Simulation summary

Ba₂TiPbO₆ (P4/mmm), at 5 GPa | GGA-PBE | volumetric strain -3.562 %
Pb₂HfSnO₆ (I4mm), at 6 GPa | GGA-PBEsol | volumetric strain -3.567 %
ordered BaZr₀.₅Ti₀.₅O₃ (P4/mmm), at 8 GPa | GGA-PBE | volumetric strain -4.529 %
SnMgS₂ (P4mm), at 1 GPa | rev-vdW-DF2 | volumetric strain -4.337 %
NiCu₂Zn (P4/mmm), at 4.5 GPa | GGA-PBEsol | volumetric strain -2.487 %
Sr₃Ti₂ZrO₉ (P4/mmm), at 2 GPa | GGA-PBE | volumetric strain -1.197 %
D022 VNi3 (I4/mmm), at 16 GPa | GGA-PBE | volumetric strain -6.258 %
ordered Sn₀.₂Si₀.₈C (I4̄m2), at 15 GPa | GGA-PBEsol | volumetric strain -6.317 %